DFT results

r2SCAN ΔSCF run on rhombohedral LaAlO₃ in R-3c, no. 167, Sb on the Al site, charge 0, atom: O with 1 Al at 1.80 Å, 1 Sb at 2.18 Å and 4 La at 2.37 to 3.22 Å, 2.2 Å from the defect (remark: such values missed their lab check) finished: core-level O 1s binding-energy shift (relative to the perfect crystal) = -0.72 eV, initial-state part of the O 1s shift (relative to the perfect crystal) = -0.35 eV, final-state (screening) part of the O 1s shift (relative to the perfect crystal) = -0.37 eV
LAK ΔSCF on r2SCAN geometries run on amorphous InGaZnO_x (In/Ga/Zn molar ratio 2/3/1), O atom (of a hydroxyl; neighbours Ga at 2.03 Å (which has 6 O), Zn at 2.12 Å (5 O), In at 2.20 Å (6 O); H at 1.008 Å; 1.01 Å from the defect) at interstitial H (charge -1; as a hydroxyl; nearest metals Zn at 2.3 Å, Zn at 2.4 Å, In at 2.6 Å, Ga at 2.6 Å and Ga at 2.7 Å) (remark: a learned potential made the glass; metals trap two of the electrons, and in HSE06 such forms are almost never as stable as charge +1; includes a lasting rearrangement of the glass; without the cell's charged background, about 0.2 eV higher per unit of positive charge) finished: core-level O 1s binding-energy shift (relative to its element's mean in the defect-free film) = 0.76 eV
HSE06 ΔSCF run on GeO₂ on (001) germanium, O atom (bonded to 1 H at 1.00 Å and 2 Ge at 1.81 to 2.06 Å; bonded to the added H; 1.9 Å into the amorphous GeO2 from the interface) at interstitial H (charge -1; 1.0 Å into the amorphous GeO2 from the interface) in a stack (remark: atoms' shifts narrowly missed their lab check; one small model of the interface; includes a wider rearrangement of the stack; atoms move off their sites; the H stays a proton, with its electrons on the stack's own atoms) finished: core-level O 1s binding-energy shift (relative to the same atom without the defect) = 0.58 eV
r2SCAN ΔSCF run on amorphous InGaZnO_x (In/Ga/Zn molar ratio 3/2/1), O atom (neighbours Ga at 1.89 Å (which has 5 O), Ga at 1.96 Å (5 O), In at 2.33 Å (5 O), In at 2.64 Å (6 O); 2.73 Å from the defect) at interstitial H (charge -1; as H on metal; nearest metals In at 1.9 Å, In at 2.2 Å, In at 2.7 Å, In at 2.8 Å and Ga at 2.9 Å) (remark: not checked against measurements; a learned potential made the glass; usually not the lowest form at this charge; without the cell's charged background, about 0.2 eV higher per unit of positive charge) finished: core-level O 1s binding-energy shift (relative to its element's mean in the defect-free film) = -0.21 eV
HSE06 ΔSCF on r2SCAN+rVV10 geometries run on hydroxylated (0001) surface of wurtzite ZnO with 5.6 bridging OH groups per nm², O atom (in CH3O; bonded to C, and to 3 Zn of the surface) of the adsorbed product of the step OH* + MeOH → OMe* + H2O, adsorbate coverage of 0.92 per nm² (remark: not checked against measurements; the slab has an unscreened polarization field; the product may have lower forms) finished: core-level O 1s binding-energy shift (relative to O bonded to H and C in gaseous MeOH) = -4.80 eV
LAK ΔSCF on r2SCAN geometries run on amorphous Al₂O₃ sandwiched between TiN(001) electrodes with 5.2 additional O atoms/nm², O atom (bonded to 1 Ti at 1.85 Å and 2 Al at 1.98 to 2.00 Å; bonded to the added Ti; 3.9 Å into the amorphous Al2O3 from the electrode's outer plane) at Ti on Al's site (2.2 Å into the amorphous Al2O3 from the electrode's outer plane) in a stack (remark: atoms' shifts narrowly missed their lab check; one small model of the interface; the stack has a lower, rebuilt form) finished: core-level O 1s binding-energy shift (relative to the same atom without the defect) = 0.18 eV
r2SCAN ΔSCF run on amorphous-phase In₂O₃, O atom (neighbours In at 2.07 Å (which has 5 O), In at 2.12 Å (6 O), In at 2.20 Å (5 O); 2.66 Å from the defect) at interstitial H (charge -1; as H on metal; nearest metals In at 1.8 Å, In at 2.0 Å, In at 2.9 Å, In at 3.1 Å and In at 3.1 Å) (remark: not checked against measurements; a learned potential made the glass; usually not the lowest form at this charge; includes a lasting rearrangement of the glass; without the cell's charged background, about 0.2 eV higher per unit of positive charge) finished: core-level O 1s binding-energy shift (relative to its element's mean in the defect-free film) = -0.34 eV
HSE06 ΔSCF on r2SCAN geometries run on ZrSiO4 in I41/amd, N on O's site next to P on Si's site, charge 0, atom: O with 1 P at 1.57 Å and 2 Zr at 2.21 to 2.31 Å, 1.6 Å from the defect (remark: such values missed their lab check) finished: core-level O 1s binding-energy shift (relative to the perfect crystal) = 0.64 eV
r2SCAN ΔSCF on r2SCAN+rVV10 geometries run on hydroxylated hexagonal La2O3(0001), with 10.0 OH per nm², O atom (in C3H7AlO; bonded to C and Al) of the adsorbed product of the step O-H* + O-AlMe(OiPr)* → (O)2Al(OiPr)* + CH4 (earlier: AlMe2(OiPr) monomer binds at O-H and loses Me as CH4), coverage 0.83 per nm² (remark: its lab check passed, but had no case like this; one of several forms of this termination; the surface is metastable, as it has a lower form; the substrate's O line converged slowly; the product may have lower forms; a little less sure, as it converged slowly) finished: core-level O 1s binding-energy shift (relative to the substrate's own line) = 2.90 eV, final-state (screening) part of the O 1s shift (relative to the substrate's own line) = 1.67 eV
r2SCAN ΔSCF run on amorphous InGaO_x (In/Ga = 3/1), O atom (neighbours In at 2.12 Å (which has 5 O), In at 2.15 Å (5 O), In at 2.21 Å (5 O), In at 2.58 Å (7 O)), quenched, defect-free, sample ID 5 (remark: not checked against measurements; a learned potential made the glass) finished: core-level O 1s binding-energy shift (relative to its element's mean in the defect-free film) = -0.56 eV
LAK ΔSCF on r2SCAN geometries run on amorphous Ta₂O₅ sandwiched between TiN(001) electrodes with 5.2 additional O atoms/nm², O atom (bonded to 2 Ta at 1.88 to 1.97 Å with an angle of 138°; 2.5 Å from the defect's centre; 4.1 Å into the amorphous Ta2O5 from the electrode's outer plane) at interstitial O (1.8 Å into the amorphous Ta2O5 from the electrode's outer plane) in a stack (remark: atoms' shifts narrowly missed their lab check; one small model of the interface; includes a wider rearrangement of the stack) finished: core-level O 1s binding-energy shift (relative to the same atom without the defect) = -0.57 eV
PBEsol ΔSCF on r2SCAN+rVV10 geometries run on Ru(0001) (clean surface), O atom (bonded to H and C, and to Ru of the surface; donating an H bond to O) of intact adsorbed 2,2,6,6-tetramethyl-3,5-heptanedione (enol), adsorbate coverage of 0.63 per nm² (remark: not checked against measurements) finished: core-level O 1s binding-energy shift (relative to O bonded to H and C in gaseous Hthd, after adding the adsorbate-free surface's work function) = -1.09 eV